Au36Cs35 (No. 187) was studied in r²SCAN, where its occupied Au d-band center equals -4.25 eV.